Calculated properties

Q: What does ωB97M-V/SMD//B3LYP-D4 with no outer waters give for the reaction of [TiO(H$_{2}$O)$_{5}$]²⁺ with C$_{2}$H$_{8}$O$_{7}$P$_{2}$ in water to give [Ti(C$_{2}$H$_{8}$O$_{7}$P$_{2}$)(OH)$_{2}$(H$_{2}$O)$_{2}$]²⁺ and 2 H$_{2}$O (ligand, in any protonation state: 1-hydroxyethane-1,1-diphosphonate) (remark: not checked against measurements, and ωB97M-V/SMD's mean absolute error on binding constants is 9.3 log units)?
A: The log10 of the equilibrium constant at 25 °C is 2.3 and the standard Gibbs energy of reaction at 25 °C is -13.1 kJ/mol.

Q: What does DFT-r2SCAN give for B on Si's site next to interstitial Cr in diamond cubic Si (Fd-3m) (charge 0, C3v symmetry) (remark: further local modes may be missing)?
A: The bond length B-Si (the shortest at the defect, 64-site cell, one k-point) is 2.067 Å and the net spin moment is 5 μB.

Task: estimate the DFT-r2SCAN result for an In atom (bonded to 6 O; to 5 O without the defect; 3.70 Å from the defect) at an O vacancy (charge +2; the missing O was bonded to 4 In; nearest metals In at 2.2 Å, In at 2.4 Å, In at 2.7 Å, In at 2.7 Å and In at 3.3 Å) in amorphous In-Ga oxide (In:Ga = 3:1) (remark: such values missed their lab check, which had only other elements; a learned potential made the glass; includes a lasting rearrangement of the glass).
Answer: quadrupole coupling C_Q of ¹¹⁵In 182 MHz and field-gradient asymmetry η 0.70

Q: What does DFT-HSE06 give for Au at the Si position in 3C-silicon carbide (F$\bar{4}$3m) (3C polytype, charge +2, spin 1/2, about C3v symmetry, nucleus: Si with 4 C at 1.87 to 1.88 Å, 1.88 Å from the atom with the most spin, mean of 3 alike)?
A: The net spin on the atom (in its Voronoi cell) is 0.006 electrons, the net s spin on the atom (in its PAW sphere) is -0.002 electrons, the net p spin on the atom (in its PAW sphere) is -0.005 electrons and the net d spin on the atom (in its PAW sphere) is 0.008 electrons.

Q: What does RPBE ΔSCF on r²SCAN+rVV10 geometries give for a surface Ta atom (bonded to 10 Ta, and to 2 F of the adsorbate; level with the adsorbate-free surface's top heavy atom) beside reacted ClF3 (split into Cl (on Ta) and 3 × F (on Ta)) on Ta(110) (clean surface) (surface coverage 0.81 nm⁻²) (remark: its lab check passed, but had no case like this; other products may be lower)?
A: The core-level Ta 4f7/2 binding energy (from the Fermi level, calibrated to one measured line) is 22.38 eV and the core-level Ta 4f7/2 binding-energy shift (relative to the substrate's own line) is 0.82 eV.

Q: What does DFT-HSE06 give for an interstitial Mn atom in zinc blende SiGe (F$\bar{4}$3m) (an ordered alloy, charge 0, spin 3/2, about C3v symmetry, nucleus: Si with 4 Ge at 2.38 to 2.43 Å and 1 Mn at 2.53 Å, 2.53 Å from the atom with the most spin) (remark: the ground state is unsure; the isotropic part lacks core polarization)?
A: The isotropic ²⁹Si hyperfine coupling a is 5.52 MHz and the axial ²⁹Si hyperfine coupling b (A∥ = a + 2b) is 1.05 MHz.

Q: What does LAK on r²SCAN geometries give for an O atom (bonded to 1 In and 2 Ga; 3.62 Å from the defect) at an O vacancy (charge 0; the missing O was bonded to 1 In, 1 Ga and 1 Zn; nearest metals Ga at 1.7 Å, Zn at 1.7 Å, In at 2.9 Å, Ga at 3.1 Å and Ga at 3.2 Å) in amorphous mixed oxide of indium, gallium and zinc in the atomic proportions 1:2:1 (remark: such values missed their lab check; a learned potential made the glass; includes a lasting rearrangement of the glass)?
A: The quadrupole coupling C_Q of ¹⁷O is 4.75 MHz.

Task: estimate the PBEsol on HSE06 geometries result for Zr at the Ga position in gallium(III) phosphide (GaP) (charge -1, spin 1, about Td symmetry, nucleus: P with 4 Ga at 2.35 to 2.36 Å, 9.74 Å from the atom with the most spin, mean of 12 alike) (remark: a mean over unlike nuclei or directions; the isotropic part lacks core polarization; in a test radical the isotropic part was over 25% off the all-electron value).
Answer: isotropic ³¹P hyperfine coupling a 3.21 MHz and axial ³¹P hyperfine coupling b (A∥ = a + 2b) 0.15 MHz

Q: What does DFT-r2SCAN give for the complex formed by Mg at the Hf position and Nb at the Hf position in monoclinic hafnia (P2$_{1}$/c) (charge-state-specific ground-state geometry) (remark: not checked against measurements)?
A: The lowest principal value of the elastic dipole (positive if it expands the crystal) (charge -1, Fermi level at the valence band top) is -8.0 eV, the middle principal value of the elastic dipole (positive if it expands the crystal) (charge -1, Fermi level at the valence band top) is -4.6 eV and the highest principal value of the elastic dipole (positive if it expands the crystal) (charge -1, Fermi level at the valence band top) is -1.1 eV.

Q: What does r²SCAN on HSE06 geometries give for N on P's site next to O on P's site in zinc-blende InP (F-43m) (charge 0, spin 1/2, about Cs symmetry, nucleus: In with 1 N at 2.25 Å and 2 P at 2.63 Å, with the most spin) (remark: the isotropic part lacks core polarization; in a test radical the isotropic part was over 25% off the all-electron value)?
A: The isotropic ¹¹⁵In hyperfine coupling a is 3353 MHz and the axial ¹¹⁵In hyperfine coupling b (A∥ = a + 2b) is 82.3 MHz.

Task: estimate the r²SCAN+rVV10 result for the etch step Cl2(g) → 2 Cl (each on 3 Ti) (Cl2 breaking its Cl-Cl bond) on clean TiN(111), Ti-terminated (0.93 nm² surface cell) (remark: not checked against measurements; its electronic state is in doubt; r2SCAN+rVV10's magnetism here may be an artefact).
Answer: reaction energy (from the separated reactants to the product) -8.04 eV

Q: What does r²SCAN+rVV10 give for RuO4 adsorbed on Ge(100)-(2×1), with one OH and one H on each dimer, and every OH on the same side of the row (coverage 0.78 per nm², intact) (remark: the gap nearly closes, so it's sensitive to the cell and method; at best metastable, as a reacted form is lower in r2SCAN+rVV10)?
A: The deformation energy of the surface is 0.04 eV, the deformation energy of the adsorbate is 0.09 eV, the interaction energy of the deformed adsorbate and surface is -0.94 eV, the nonlocal dispersion term of the adsorption energy is -0.32 eV, the zero-point energy change on adsorption is 0.01 eV and the highest harmonic wavenumber of the adsorbate is 960 cm-1.

Task: estimate the PBEsol ΔSCF on r²SCAN+rVV10 geometries result for a C atom (bonded to O and 2 C; one of 2 alike) of intact adsorbed acetylacetone (enol) on hydroxylated (1$\bar{1}$02) surface of α-Al$_{2}$O$_{3}$ with OH coverages of 4.1 nm⁻² (terminal) and 4.1 nm⁻² (bridging) (surface coverage 0.82 nm⁻²) (remark: not checked against measurements; at best metastable, as a reacted form is lower; less sure, as electrons probably drifted into a level that the hole pulls down).
Answer: core-level C 1s binding-energy shift (relative to C bonded to O and 2 C in gaseous Hacac, C-O 1.25 Å, C-C 1.43 to 1.50 Å) -0.50 eV

Q: What does G0W0@ωB97X-D3(BJ)//ωB97X-D3(BJ) give for gaseous Ru(CO)4(CNMe) (name: tetracarbonyl(methyl isocyanide)ruthenium) (remark: not checked against measurements)?
A: The binding energy of occupied level 7 (counted from the highest, with levels of like energy grouped) is 15.4 eV, the binding energy of occupied level 8 (counted from the highest, with levels of like energy grouped) is 15.9 eV, the binding energy of occupied level 9 (counted from the highest, with levels of like energy grouped) is 16.2 eV, the binding energy of occupied level 10 (counted from the highest, with levels of like energy grouped) is 17.0 eV, the binding energy of occupied level 11 (counted from the highest, with levels of like energy grouped) is 18.3 eV and the binding energy of occupied level 12 (counted from the highest, with levels of like energy grouped) is 19.0 eV.

Q: What does DFT-r2SCAN give for the complex formed by N at the O position and P at the Si position in zircon (ZrSiO$_{4}$) (in the q = -2 charge state)?
A: The Bader charge of O (mean over 3 atoms 3.3 Å from the defect's centre) is -1.47 e, the Bader charge of Zr (one atom 3.4 Å from the defect's centre) is 2.71 e, the Bader charge of O (one atom 3.5 Å from the defect's centre) is -1.50 e, the Bader charge of O (one atom 3.8 Å from the defect's centre) is -1.49 e, the Bader charge of Zr (one atom 4.2 Å from the defect's centre) is 2.67 e and the Bader charge of O (one atom 4.4 Å from the defect's centre) is -1.51 e.

Task: estimate the DFT-r2SCAN result for the complex formed by B at the Si position and C at the N position in sinoite (disilicon dinitride oxide) (in the q = 0 charge state) (remark: such values missed their lab check).
Answer: initial-state O 1s binding-energy shift from the perfect crystal (one atom 1.8 Å from the defect's centre) 0.01 eV, initial-state N 1s binding-energy shift from the perfect crystal (mean over 2 atoms 2.0 Å from the defect's centre) -0.41 eV, initial-state N 1s binding-energy shift from the perfect crystal (one atom 3.0 Å from the defect's centre, the lower in value of 2 sorts there) 0.16 eV, initial-state N 1s binding-energy shift from the perfect crystal (one atom 3.0 Å from the defect's centre, the higher in value of 2 sorts there) 0.35 eV, initial-state O 1s binding-energy shift from the perfect crystal (one atom 3.1 Å from the defect's centre, the lower in value of 2 sorts there) 0.21 eV and initial-state O 1s binding-energy shift from the perfect crystal (one atom 3.1 Å from the defect's centre, the higher in value of 2 sorts there) 0.40 eV

Q: What does LAK ΔSCF on r²SCAN geometries give for an added O atom (bonded to 1 Ta at 2.02 Å and 2 Hf at 2.12 Å; 1.9 Å into the amorphous HfO2 from the electrode's outer plane) at interstitial O (1.9 Å into the amorphous HfO2 from the electrode's outer plane) in a stack of amorphous HfO$_{2}$ capacitor with TaN(001) electrodes and 4.8 excess O atoms per nm² (remark: atoms' shifts narrowly missed their lab check; one small model of the interface; the stack has a lower, rebuilt form; includes a wider rearrangement of the stack; the shift's zero is unsure by a few tenths of an eV)?
A: The core-level O 1s binding-energy shift (relative to the mean line 3 to 5.5 Å from the metal in the amorphous HfO2 without the defect) is -1.04 eV.

Task: estimate the binary-encounter-Bethe (BEB) theory on G0W0 levels//ωB97X-D3(BJ) result for gaseous As(NH2)(OtBu)2 (name: aminobis(tert-butoxy)arsine) (remark: not checked against measurements).
Answer: electron-impact ionization rate coefficient (Maxwellian electrons, kT = 2 eV) 7e-16 m³/s, electron-impact ionization rate coefficient (Maxwellian electrons, kT = 3 eV) 6e-15 m³/s, electron-impact ionization rate coefficient (Maxwellian electrons, kT = 5 eV) 4.1e-14 m³/s and electron-impact ionization rate coefficient (Maxwellian electrons, kT = 10 eV) 2.2e-13 m³/s

Q: What does harmonic transition-state theory on RPBE//rev-vdW-DF2 give for scission of Si$_{2}$H$_{6}$* into SiH$_{3}$SiH$_{2}$* and H* on Si-terminated MnP-type RhSi(011) (cell axes ordered b < a < c) (remark: an adsorbate has partly split; further bonds break past the saddle)?
A: The log10 of the backward rate constant in s⁻¹ (300 °C, per site at unit coverages) is 4.0.

Task: estimate the DFT-r2SCAN result for a Ga atom (bonded to 4 O; 3.96 Å from the defect) at an O vacancy with one H 3.4 Å away (charge -1; as H on metal; the missing O was bonded to 3 In and 1 Ga; the metals nearest to the vacant site are Ga at 1.5 Å, Zn at 1.9 Å, Ga at 2.2 Å, Zn at 3.2 Å and Ga at 3.3 Å) in InGaZnO$_{4}$ in the amorphous state (remark: such values missed their lab check; a learned potential made the glass; metals trap two of the electrons, and in HSE06 such forms are almost never as stable as charge +1).
Answer: quadrupole coupling C_Q of ⁷¹Ga -14.2 MHz and field-gradient asymmetry η 0.57

Q: What does RPBE//rev-vdW-DF2 give for SiHI$_{3}$(a) → SiI$_{3}$(a) + H(a) on CoSi$_{2}$(110)-Co/Si (remark: it probably has a faster way to split; the saddle is mainly another motion than the bond's breaking; the top lies below the separated reactants or products)?
A: The energy of the transition state relative to the gas-phase reactant is 0.15 eV.

Q: What does PBEsol + Kubo-Greenwood give for amorphous-phase Ni$_{72}$Al$_{18}$O$_{10}$ (melt-quench structure, initially aligned spins, no thermal disorder) (remark: this method missed its lab check on glasses; its elements have begun to separate, so it may depend on the cell's size; a learned potential made the glass)?
A: The residual resistivity of one spin channel alone (spin parallel to the starting moments) is 210 μΩ cm and the residual resistivity of one spin channel alone (spin antiparallel to the starting moments) is 220 μΩ cm.

Task: estimate the DFT-PBEsol result for Mg-doped rock-salt SrO (4 Mg replacing Sr in 16 formula units) (one SQS supercell relaxed to zero stress, P1 symmetry, a$_{pc}$ ≤ b$_{pc}$ ≤ c$_{pc}$, monodomain, fixed-strain response at T = 0 K) (remark: the same calculation in r2SCAN+rVV10 missed its lab check).
Answer: mean static permittivity 24.1, static permittivity along a 32.8, static permittivity along b 18.2 and static permittivity along c 21.1

Task: estimate the LAK on r²SCAN geometries result for an In atom (bonded to 5 O; 2.90 Å from the defect) at interstitial H (charge -1; as a hydroxyl; nearest metals Ga at 2.3 Å, In at 2.7 Å, Zn at 2.7 Å, In at 2.9 Å and In at 3.0 Å) in amorphous mixed oxide of indium, gallium and zinc in the atomic proportions 2:1:3 (remark: such values missed their lab check, which had only other elements; a learned potential made the glass; the structure isn't a minimum in HSE06; it may ionize in a larger cell; metals trap two of the electrons, and in HSE06 such forms are almost never as stable as charge +1).
Answer: quadrupole coupling C_Q of ¹¹⁵In -221 MHz

Task: estimate the r²SCAN+rVV10 result for the etch step (*N)2(*NH)TiF + HCl(g) → (*N)2TiClF···*NH2 (HCl adding across the Ti-N back bond (to *NH); Ti in place of the reacting Si atom) on β-Si$_{3}$N$_{4}$(0001) slab capped with 6.0 NH$_{2}$/nm² and 6.0 NH/nm² (1.50 nm² surface cell).
Answer: computed gap of the thin slab with its surface states (before the step) 2.92 eV and computed gap of the thin slab with its surface states (after the step, with any gaseous product gone) 2.39 eV

Q: What does HISS give for an As vacancy near the interface of Al$_{2}$O$_{3}$ on cation-terminated In$_{0.5}$Ga$_{0.5}$As(001) (depth 2.0 Å into In$_{0.5}$Ga$_{0.5}$As from interface 1 (top cation-terminated In$_{0.5}$Ga$_{0.5}$As(001)/Al$_{2}$O$_{3}$ interface), bonded to 2 Ga and 2 In) (remark: one site in one model; includes a wider rearrangement of the stack; the same calculation in HSE06 missed its lab check)?
A: The transition level above valence band of In0.5Ga0.5As (+1/-1) is 0.83 eV.

Q: What does RPBE give for a single W atom adsorbed at a close-packed step of Pd(100) (remark: the same calculation in r2SCAN+rVV10 missed its lab check on barriers; the adatom is metastable, as it's lower once it enters or rearranges the surface; the program warned about an electronic state; the slab's magnetism may be an artefact)?
A: The hopping barrier along the step's foot is 1.185 eV.

Q: What does harmonic transition-state theory on RPBE//rev-vdW-DF2 give for the surface reaction RhCl3* + H* → RhCl2* + HCl* on an Al/Rh-terminated RhAl(110) slab precovered with 11.9 H adatoms per nm² (slab cell with a surface area of 1.01 nm²) (remark: it may split as it lands; the layer rearranges into a higher form than its reference, and a lower one may exist; may be too fast, as any rise to the separated fragments isn't counted)?
A: The log10 of the forward rate constant in s⁻¹ (200 °C, per site at unit coverages) is -2.5, the log10 of the forward rate constant in s⁻¹ (300 °C, per site at unit coverages) is 0.3 and the log10 of the forward rate constant in s⁻¹ (400 °C, per site at unit coverages) is 2.3.

Task: estimate the r²SCAN on r²SCAN+rVV10 geometries result for a Ti atom (in Br2Ti; bonded to 2 Br, and to 2 O of the surface) of the adsorbed product of the step O-H* + O-TiBr3* → (O)2TiBr2* + HBr (earlier: TiBr4 binds at O-H and loses Br as HBr) on amorphous SiO$_{2}$ bearing 4.1 OH groups per square nanometer (surface coverage 0.69 nm⁻²) (remark: one small patch, and a learned potential made the glass; the surface is metastable, as it has a lower form; the product may have lower forms).
Answer: Bader charge of Ti (ground state) 2.09 e, Bader charge of Ti (with the core hole, counting its charge) 1.83 e and adsorbate's gain of Bader electrons with the core hole (which overstates the charge transfer) 0.53

Task: estimate the LDA on r²SCAN+rVV10 geometries result for Gd substituting for Hf paired with an O vacancy at the 180° domain wall on (100) in polar orthorhombic (Pca2₁) Hf$_{0.5}$Zr$_{0.5}$O$_{2}$ (reversal of the tetragonal pattern without a polar-layer shift, cations ordered on alternate planes normal to c, one defect of charge +1 per 51 Å² of wall, at (0, 0, 0) and (0.25, -0.25, 0.25) of the nonpolar prototype cell, O site in 3-fold coordination) (remark: not checked against measurements; the wall slides freely from some places; uncorrected for its images' field, which can attract the wall).
Answer: binding energy to the wall (positive if they attract) 1.216 eV

Task: estimate the RPBE on r²SCAN geometries result for a single interstitial Sn atom in a-NbN (initially placed in the largest voids and relaxed, averaged over sites) (remark: the same calculation in r2SCAN missed its lab check; a learned potential made the glass; an estimate, as the glass settled further at some sites; the glass settled further at some sites; single hops understate the barrier to diffusion).
Answer: solution energy at the easiest hop's saddle (against bulk Sn) 3.92 eV

Task: estimate the HSE06 ΔSCF result for an O atom (bonded to 2 Al at 1.70 to 1.71 Å with an angle of 143°; 2.8 Å from the defect's centre; 2.1 Å into the amorphous Al2O3 from the interface) at an O vacancy with added N (charge 0; spin moment 1 μB; 1.4 Å into the amorphous Al2O3 from the interface) in a stack of all-amorphous Al$_{2}$O$_{3}$-on-InGaZnO$_{4}$ stack (remark: atoms' shifts narrowly missed their lab check; one small model of the interface; the mean of any spin-split line).
Answer: core-level O 1s binding-energy shift (relative to the same atom without the defect) -0.08 eV